First-principles data

[r²SCAN] cubic Y2O3 in Ia-3, Au migration by the interstitial mechanism, path: the lowest for long-range travel, charge -1 (remark: a rival form or path lies close; not checked against measurements): lowest principal component of the activation elastic dipole tensor, transition state minus the orientation average of the ground state (positive if the crystal expands) = -9.1 eV, ΔP_2 (ΔP_1 ≤ ΔP_2 ≤ ΔP_3), principal values of the saddle-point elastic dipole minus the orientation-averaged ground-state dipole, positive = expansive = -3.7 eV, highest principal value of the activation elastic dipole tensor (saddle point minus orientation-averaged ground state, positive for expansion) = 5.0 eV
[r²SCAN] zinc-blende InP, migration of the Ca_In–Vac_In pair, path: the lowest for long-range travel, charge -4 (remark: the pair may not be bound; a rival form or path lies close; this method missed its lab check): lowest principal component of the activation elastic dipole tensor, transition state minus the orientation average of the ground state (positive if the crystal expands) = -7.9 eV, ΔP_2 (ΔP_1 ≤ ΔP_2 ≤ ΔP_3), principal values of the saddle-point elastic dipole minus the orientation-averaged ground-state dipole, positive = expansive = -0.1 eV, highest principal value of the activation elastic dipole tensor (saddle point minus orientation-averaged ground state, positive for expansion) = 2.3 eV
[GGA-PBEsol] Ni in Fm3̄m, migration of the Mn_Ni–Vac_Ni pair, path: the lowest for long-range travel (remark: a rival form or path lies close; the same calculation in RPBE missed its lab check): lowest principal component of the activation elastic dipole tensor, transition state minus the orientation average of the ground state (positive if the crystal expands) = -1.3 eV, ΔP_2 (ΔP_1 ≤ ΔP_2 ≤ ΔP_3), principal values of the saddle-point elastic dipole minus the orientation-averaged ground-state dipole, positive = expansive = -0.2 eV, highest principal value of the activation elastic dipole tensor (saddle point minus orientation-averaged ground state, positive for expansion) = 8.3 eV
[HSE] BN in F-43m, Pd migration by the interstitial mechanism, path: the lowest for long-range travel, charge 0 (remark: not checked against measurements): lowest principal component of the activation elastic dipole tensor, transition state minus the orientation average of the ground state (positive if the crystal expands) = -10.4 eV, ΔP_2 (ΔP_1 ≤ ΔP_2 ≤ ΔP_3), principal values of the saddle-point elastic dipole minus the orientation-averaged ground-state dipole, positive = expansive = -0.7 eV, highest principal value of the activation elastic dipole tensor (saddle point minus orientation-averaged ground state, positive for expansion) = 11.1 eV